DFT results

| Crystal | Space group | System | Method | Remark | Result |
|---|---|---|---|---|---|
| As2Se2S | C2/m, No. 12 | - | r2SCAN + spin-orbit coupling | The undoped crystal's own electrons and holes change the coefficient by 10 μV/K or more up to 10¹⁸ per cm³ at 600 K and up to 10¹⁹ at 900 K, and the second set's often at heavier doping and lower temperature too. Those values, of which some even have their sign reversed, hang on the gap, and on giving electrons and holes the same relaxation time. r2SCAN usually makes a gap too narrow. HSE06 gives these bands a gap of 1.08 eV | intrinsic S at 600 K -360 uV/K; intrinsic S at 900 K -270 uV/K |
| D019 Ti3In | - | 300 K | r²SCAN | - | frequency at 50% cumulative lattice thermal conductivity 85 cm^-1; frequency at 90% cumulative lattice thermal conductivity 189 cm^-1 |
| BaZnTi2O6 | C2/c, No. 15 | - | r²SCAN | has imaginary modes | lowest phonon frequency ω_min (imaginary shown as negative) -11 cm^-1; upper limit of the phonon spectrum 891 cm^-1; maximum ωLO(Γ) 891 cm^-1 |
| YSc3S6 | P2_1/m, No. 11 | 300 K | r²SCAN | - | frequency below which phonons contribute 50% of κL in 100 nm grains 88 cm^-1; frequency below which phonons contribute 90% of κL in 100 nm grains 223 cm^-1 |
| Ga2SiTe | I-42d | holes | r2SCAN + spin-orbit coupling | The undoped crystal's own electrons and holes change the coefficient by 10 μV/K or more up to 10¹⁸ per cm³ at 900 K, and the second set's often at heavier doping and lower temperature too. Those values hang on the gap, and on giving electrons and holes the same relaxation time. r2SCAN usually makes a gap too narrow. HSE06 gives these bands a gap of 1.28 eV | thermopower at 900 K for a doping level of 1e+18 cm⁻³ 514 uV/K; thermopower at 900 K for a doping level of 1e+19 cm⁻³ 409 uV/K; thermopower at 900 K for a doping level of 1e+20 cm⁻³ 229 uV/K; thermopower at 900 K for a doping level of 1e+21 cm⁻³ 100 uV/K |
| rhombohedral P | - | 600 K | r2SCAN+rVV10 | metallic, and in good metals electrons carry most of the heat; by r2SCAN, their part is 19 W/(m K) at 300 K; the lattice part leaves out scattering by electrons, so may be too high | κL along a in a single 100 nm grain 13 W/m·K; b-axis lattice thermal conductivity of a single 100 nm grain 13 W/m·K; κL ∥ c (within one 100 nm grain) 3.7 W/m·K |
| GeNb2O6 | R3, No. 146 | - | r²SCAN | - | maximum longitudinal piezoelectric coefficient e33* 0.82 C/m²; maximum longitudinal piezoelectric strain coefficient 9.0 pC/N; largest shear piezoelectric modulus d 17.4 pC/N; hydrostatic piezoelectric strain coefficient (magnitude) 0.4 pC/N; maximum longitudinal piezoelectric voltage coefficient 20.9 mV m/N; largest squared thickness coupling factor 1.1 % |
| Zr5Ni4Al | P4/m, No. 83 | - | r²SCAN | - | transition temperature Tc calculated with μ* set to 0.10 1.4 K; transition temperature Tc calculated with μ* set to 0.16 0.37 K |
| Ag2MgSnSe4 | I-42m, No. 121 | - | r2SCAN + spin-orbit coupling | The undoped crystal's own electrons and holes change the coefficient by 10 μV/K or more up to 10¹⁸ per cm³ at 600 K and up to 10¹⁹ at 900 K, and the second set's often at heavier doping and lower temperature too. Those values, of which some even have their sign reversed, hang on the gap, and on giving electrons and holes the same relaxation time. r2SCAN usually makes a gap too narrow. HSE06 gives these bands a gap of 0.97 eV | carrier concentration n = p in the undoped material at 300 K 1e+15 cm^-3; carrier concentration n = p in the undoped material at 600 K 2.7e+17 cm^-3; carrier concentration n = p in the undoped material at 900 K 2.5e+18 cm^-3 |
| CrB-type NbB | Cmcm, No. 63 | - | r²SCAN | - | ωp (E ∥ a) 4.2 eV; Drude plasma frequency along b 5.2 eV; Drude plasma energy ħω_p in the c direction 5.3 eV |
| alpha-CuInSe2 | - | - | r2SCAN + spin-orbit coupling | The undoped crystal's own electrons and holes change the coefficient by 10 μV/K or more up to 10¹⁹ per cm³ at 300 K, up to 10²⁰ at 600 K and up to 10²⁰ at 900 K, and the second set's often at heavier doping and lower temperature too. Those values, of which some even have their sign reversed, hang on the gap, and on giving electrons and holes the same relaxation time. r2SCAN can close a real gap | carrier concentration n = p in the undoped material at 300 K 7e+17 cm^-3; carrier concentration n = p in the undoped material at 600 K 3.9e+18 cm^-3; carrier concentration n = p in the undoped material at 900 K 1.1e+19 cm^-3 |
| hexagonal CdTe | - | p-type carriers | HSE06 + spin-orbit coupling | - | thermopower at 900 K for a doping level of 1e+18 cm⁻³ 620 uV/K; thermopower at 900 K for a doping level of 1e+19 cm⁻³ 423 uV/K; thermopower at 900 K for a doping level of 1e+20 cm⁻³ 232 uV/K; thermopower at 900 K for a doping level of 1e+21 cm⁻³ 82 uV/K |
| BaSbO2Cl | Cmcm, No. 63 | 300 K | r²SCAN | - | lattice component of thermal conductivity (κl) 4.1 W/m·K; isotopically pure κph 4.1 W/m·K; lattice thermal conductivity κL for 100 nm grains 3.1 W/m·K; thermal diffusivity due to phonons 2.4 mm²/s; volumetric specific heat at constant volume 1.71 MJ/(m³ K); specific-heat-weighted anharmonic phonon linewidth in percent of frequency 2.4 |
| Li4P2S6 | P-3m1, No. 164 | 300 K | r²SCAN | - | lattice component of thermal conductivity (κl) 1.6 W/m·K; isotopically pure κph 1.6 W/m·K; lattice thermal conductivity κL for 100 nm grains 1.4 W/m·K; thermal diffusivity due to phonons 0.81 mm²/s; volumetric specific heat at constant volume 2.00 MJ/(m³ K); specific-heat-weighted anharmonic phonon linewidth in percent of frequency 5.2 |
| SmPdAs | P6_3mc, No. 186 | electrons in the conduction band | r2SCAN + spin-orbit coupling | The undoped crystal's own electrons and holes change the coefficient by 10 μV/K or more up to 10²¹ per cm³ at 300 K, up to 10²¹ at 600 K and up to 10²¹ at 900 K, and the second set's often at heavier doping and lower temperature too. Those values hang on the overlap, and on giving electrons and holes the same relaxation time. r2SCAN can close a real gap. In the DFT code and without spin-orbit coupling, HSE06 gives these bands no gap | thermopower at 900 K for a doping level of 1e+18 cm⁻³ -8 uV/K; thermopower at 900 K for a doping level of 1e+19 cm⁻³ -8 uV/K; thermopower at 900 K for a doping level of 1e+20 cm⁻³ -13 uV/K; thermopower at 900 K for a doping level of 1e+21 cm⁻³ -50 uV/K |
| Tl2TiCl6 | Fm-3m, No. 225 | - | r2SCAN+rVV10 | without LO-TO splitting | highest-frequency Γ mode without LO–TO splitting 337 cm^-1 |
| Ta3SiN4 | Pm-3m, No. 221 | Si 2p3/2 core level | HSE06 | - | Fermi-referenced EB 101.33 eV |
| Bi2Sb2Te3 | R-3m, No. 166 | - | r2SCAN+rVV10 | - | calculated band gap with SOC 0.00 eV |
| Ba2CuO2Br | R-3m, No. 166 | p-type carriers | HSE06 + spin-orbit coupling | The holes are so heavy that they may hop rather than move in bands, which the calculation assumes | thermopower at 600 K for a doping level of 1e+18 cm⁻³ 858 uV/K; thermopower at 600 K for a doping level of 1e+19 cm⁻³ 660 uV/K; thermopower at 600 K for a doping level of 1e+20 cm⁻³ 461 uV/K; thermopower at 600 K for a doping level of 1e+21 cm⁻³ 261 uV/K |
| Pb3SnTe4 | Pm-3m | holes | r2SCAN + spin-orbit coupling | The undoped crystal's own electrons and holes change the coefficient by 10 μV/K or more up to 10¹⁹ per cm³ at 300 K, up to 10²⁰ at 600 K and up to 10²⁰ at 900 K, and the second set's often at heavier doping and lower temperature too. Those values, of which some even have their sign reversed, hang on the overlap, and on giving electrons and holes the same relaxation time. r2SCAN can close a real gap. HSE06 gives these bands no gap | thermopower at 900 K for a doping level of 1e+18 cm⁻³ -23 uV/K; thermopower at 900 K for a doping level of 1e+19 cm⁻³ 4 uV/K; thermopower at 900 K for a doping level of 1e+20 cm⁻³ 165 uV/K; thermopower at 900 K for a doping level of 1e+21 cm⁻³ 105 uV/K |
| Sr2Pd3O8 | R-3m, No. 166 | 600 K | r²SCAN | - | frequency below which phonons contribute 50% of κL in 100 nm grains 92 cm^-1; frequency below which phonons contribute 90% of κL in 100 nm grains 275 cm^-1 |
| ZnPtF6 | P-31c, No. 163 | 300 K | r²SCAN | - | lattice component of thermal conductivity (κl) 5.3 W/m·K; isotopically pure κph 5.3 W/m·K; lattice thermal conductivity κL for 100 nm grains 4.0 W/m·K; thermal diffusivity due to phonons 1.9 mm²/s; volumetric specific heat at constant volume 2.80 MJ/(m³ K); specific-heat-weighted anharmonic phonon linewidth in percent of frequency 2.6 |
| TlDySe2 | R-3m, No. 166 | - | r2SCAN+rVV10 and r2SCAN | - | frequency of the most intense IR-active phonon 126 cm^-1; maximum IR mode intensity 655 km/mol; total infrared intensity 994 km/mol; max. polar LO freq. 200 cm^-1 |
| C6H6Li2O6 | C2/m, No. 12 | - | r2SCAN+rVV10 | - | rms vibrational amplitude of lithium along a single axis at T = 0 K 0.086 angstrom; rms vibrational amplitude of hydrogen along a single axis at T = 0 K 0.143 angstrom; rms vibrational amplitude of carbon along a single axis at T = 0 K 0.059 angstrom; rms vibrational amplitude of oxygen along a single axis at T = 0 K 0.070 angstrom |